Calculated properties

| crystal | system | theory | remark | result |
|---|---|---|---|---|
| (101) face of alpha-cristobalite SiO2 carrying 4.9 hydroxyls per square nanometre as single silanols | O atom (in C2H7O3Si; bonded to 2 O) of the adsorbed product of the step O-SiHMe2* + O3 → O-SiMe2(OOOH)* (earlier: SiH2Me2 binds at O-H and loses H as H2), coverage 0.61 per nm² | PBEsol ΔSCF on r²SCAN+rVV10 geometries | its lab check passed, but had no case like this; the product may have lower forms; less sure, as electrons probably drifted into a level that the hole pulls down | core-level O 1s binding energy (from the vacuum level of the adsorbate-free surface, calibrated to one measured line) 540.70 eV; core-level O 1s binding-energy shift (relative to the substrate's own line) 2.75 eV |
| Nb-doped 2H-MoTe2 (P63/mmc) with 4.17% of Mo sites substituted (5.4×10²⁰ cm⁻³) | bulk layered crystal, periodic array of neutral dopants, at the undoped r2SCAN+rVV10 lattice, no spin-orbit coupling | LAK on r²SCAN+rVV10 geometries | the same calculation in HSE06 missed its lab check; the sampled k-points may miss some valleys | optical effective mass (undoped host with as many holes in jellium) 1.18 m_e; unscreened plasma energy (undoped host with as many holes in jellium) 0.794 eV |